DFT results

AgBiO2 in C2/m, no. 12 by RS-DDH → calculated E_gap 2.8 eV
Hf2Zr2CN3 in Pmmm by DFT-HSE06 (remark: doubtful: it includes the strain energy of another functional's geometry) → E_form -1.7 eV/atom
NaIn2I3 in Immm, no. 71, -4.5% biaxial strain in the (010) plane, other dimensions held by DFT-PBEsol → strain-induced change in total energy 28.45 meV/atom, mean biaxial stress (tension positive) -3.069 GPa
Zr2HgN in Cmcm by DFT-r2SCAN (remark: without LO-TO splitting) → highest optical phonon frequency at Γ 524 cm^-1
In2AlGaB2As6 in P1, no. 1 by PET-OMat-S (machine-learned potential) → V/N 22 Å^3/atom
AuCoP in P4/nmm by PET-OMat-S (machine-learned potential) (remark: doubtful: the cell is unstable against strain in DFT) → stiffness matrix element C11 161.4 GPa, stiffness matrix element C12 116.8 GPa, stiffness matrix element C13 105.1 GPa, stiffness matrix element C33 209.8 GPa, stiffness matrix element C44 -12.61 GPa
Ba3Ca in P4/mmm, no. 123, on the lattice of Ba3Sr by r2SCAN-L (remark: doubtful: the average over energy may be far from the value at the Fermi level itself, and can even change the other way) → DOS near EF (about ±0.2 eV) 1.676 states/eV per atom
VCo2 in Immm, no. 71 by DFT-PBEsol → B0 242 GPa
NaHClBr in Cm, no. 8 by r2SCAN+D3(BJ) → calculated E_gap 5.3 eV
BeZn4Se4Te in Imm2, no. 44 by DFT-PBEsol → calculated E_gap 1.2 eV
SnGe7C4 in P3m1, no. 156 by DFT-PBEsol → minimum optical phonon frequency ω_min at the Γ point (imaginary modes negative) 40.77 cm^-1
TiMoZn4 in P4/mmm, no. 123 by DFT-HSE06 (remark: without LO-TO splitting) → highest optical phonon frequency at Γ 234 cm^-1